When an O atom (of a hydroxyl; neighbours Zn at 1.93 Å (which has 4 O), Zn at 1.98 Å (5 O); H at 0.973 Å; 0.97 Å from the defect) at interstitial H (charge -1; as a hydroxyl; nearest metals Zn at 2.4 Å, Zn at 2.6 Å, In at 2.8 Å, Zn at 3.2 Å and In at 3.3 Å) in low-density a-InGaZnO₄ model with ρ = 5.53 g·cm⁻³ is calculated with LAK ΔSCF on r2SCAN geometries (remark: a learned potential made the glass; metals trap two of the electrons, and in HSE06 such forms are almost never as stable as charge +1; without the cell's charged background, about 0.2 eV higher per unit of positive charge), the oxygen 1s core-level binding energy minus its mean value in the film without defects is 0.74 eV.